Q: What does r²SCAN give for ZnCrSc₂C [P4/mmm]?
A: The theoretical band gap is 0.0 eV.

Q: What does HSE06 give for Ca₇H₁₂At₂ [P-6]?
A: The theoretical band gap is 3.8 eV.

Q: What does r2SCAN+rVV10 give for NpPaK₂Se₄ [P2/m]?
A: The theoretical band gap is 0.0 eV.

Q: What does r2SCAN+rVV10 give for Bi₂InCa₃N [Immm]?
A: The theoretical band gap is 0.0 eV.